First-principles data

Formula, Space group, System, Method, Remark, Result, measured
HfSiO4, I41/amd, "neutral Si vacancy, 36-atom cell", HSE06+D3(BJ)-ATM, -, theoretical widest band gap in the vicinity of the Fermi level 3.783 eV; theoretical occupied-unoccupied gap 1.210 eV; total spin magnetic moment of the cell 4 μB; max. atomic spin moment ms 0.822 μB, undoped HfSiO4 (amorphous): band gap = 6.0 eV
Hf2ZrCN2, #44, -, PET-OMAD-S (machine-learned potential), -, B0 242 GPa, -
trigonal Te, P3121, "(0001) surface, 11.9 Å film", WC, -, γ_surf 0.33 J/m2, -
indium scandium oxide (InScO3), #161, "(11-20) slab, 10.8 Å film", r²SCAN, -, ionization potential (IP) 6.85 eV, -
wurtzite GaP, -, "(10-10) slab, 10.0 Å film", GGA-PBE, doubtful: it includes the strain energy of another functional's geometry, γ_surf 0.63 J/m2, "GaP (zinc-blende, F-43m): surface energy = 1.9 J/m² ((110) face)"
In4AsPO10, #1, -, DFT-LDA, doubtful, harmonic average of the effective mass of holes over crystal directions 2.212 m_0, -
GeSi3, #156, -, DFT-LDA, -, cell length a 3.843 Å; c 6.351 Å; density ρ 3.208 g/cm³; mean nearest-neighbour distance 2.354 Å; closest contact distance among atoms other than hydrogen 2.349 Å, -
niobium tungsten molybdenum sulfide (NbWMo2S8), #1, "P atom occupying a S lattice site (P_S) (site 5 of 8), 1 in 24", GFN1-xTB (tight binding), -, mean density of states in a window of roughly ±0.4 eV centred on EF 0.445 states/eV per atom, -
TaP, P-6m2, "(11-20) surface, 6.6 Å film", GGA-PBE, doubtful: it includes the strain energy of another functional's geometry, γ_surf 2.58 J/m2, -
magnesium zinc oxide (Mg4ZnO5), #166, -, HSEsol, -, theoretical widest band gap in the vicinity of the Fermi level 4.930 eV; theoretical occupied-unoccupied gap 4.930 eV, -
SnGeSc4Te8, #21, -, AM05, doubtful: the gap is so narrow that the bands may be inverted, conduction-band effective mass 0.43 m_0, -
nickel silicide (NiSi2), -, "(111)-oriented film, about 9 Å thick, with W for the outermost Si", GGA-PBEsol, -, theoretical electronic band gap 0.00 eV, -
Co-Ag-Cu compound CoAgCu3, #44, "(010) slab, 7.2 Å film", GGA-PBEsol, -, mean nearest-neighbour distance 2.492 Å; film thickness measured between the outermost atomic centers 5.664 Å; separation of the closest pair of atoms 2.439 Å, -
chalcopyrite BeSiN2, -, "neutral vacancy on the Si sublattice (V_Si), 32-atom cell, from the pure elements", PBE+D3(BJ), doubtful: it includes the strain energy of another functional's geometry, formation enthalpy 9.38 eV, -
GeSiCSn, #160, "(11-20) slab, 7.5 Å film", GGA-PBE, -, mean nearest-neighbour distance 2.061 Å; film thickness measured between the outermost atomic centers 6.795 Å; separation of the closest pair of atoms 1.791 Å, -
Ti5C2N3, #12, "B atom occupying a N lattice site (B_N) (site 1 of 2), 16.7% B", r²SCAN, -, mean density of states in a window of roughly ±0.4 eV centred on EF 0.289 states/eV per atom, -
In2AlP2Sb, #44, "(010) slab, 8.6 Å film", r²SCAN+D4, -, electron affinity (EA) 3.96 eV, -
Ca2SrPBi, -, "(110)-oriented film, about 9 Å thick (on the ordered crystal's own axes), with Sb for the outermost Bi", GGA-PBE, -, mean nearest-neighbour distance 2.920 Å; out-of-plane distance between the outermost atoms 6.168 Å; first-neighbor distance from a substitutional site to the film's host atoms 3.390 Å, -
GeSb2Te4, #160, "neutral vacancy on the Sb sublattice (V_Sb) (site 2 of 2), 28-atom cell, from the pure elements", rev-vdW-DF2, -, formation enthalpy 0.95 eV, -
cobalt gold silicide (CoAuSi2), #31, "(100) slab, 3.5 Å film", r²SCAN, -, γ_surf 1.25 J/m2, -
hafnium titanium selenide (Hf3TiSe8), #12, "nanosheet, 1 layer", PBE+D3(BJ), doubtful: the cell's symmetry or starting geometry may have kept it from a lower structure, ionization potential (IP) 5.34 eV, -
W4Se7Te, #6, "neutral vacancy on the Se sublattice (V_Se) (site 4 of 7), 24-atom cell", rSCAN, -, theoretical widest band gap in the vicinity of the Fermi level 0.525 eV; theoretical occupied-unoccupied gap 0.525 eV, -
SnBiSbS4, R3m, "sheet, 2 layers", rev-vdW-DF2, doubtful, electron affinity (EA) 5.41 eV, -
Ga5AsSb4, R3m, -, GGA-PBEsol, doubtful, mean density of states in a window of roughly ±0.4 eV centred on EF 0.045 states/eV per atom, -